Computed values

VTeS (P2/m), ferromagnetic configuration by DFT (r2SCAN) => electronic density of states near the Fermi level (within about 0.4 eV) 0.522 states/eV per atom, spin polarization near the Fermi level 67.34 %, maximum spin magnetic moment on a single atom 1.427 μ_B
Cu<sub>3</sub>AgAl<sub>3</sub> (P1), P1 ordered phase, 50% dissimilar pairs by hybrid DFT (HSE06) => electronic density of states near the Fermi level (within about 0.4 eV) 0.229 states/eV per atom
MnRh<sub>4</sub>Au (P-1) by HSE03 => electronic density of states near the Fermi level (within about 0.4 eV) 0.661 states/eV per atom, spin polarization near the Fermi level -10.63 %, maximum spin magnetic moment on a single atom 4.240 μ_B
Zr<sub>3</sub>HfSb<sub>2</sub>As<sub>2</sub> (P-6m2) by DFT (PBEsol) => electronic density of states near the Fermi level (within about 0.4 eV) 0.295 states/eV per atom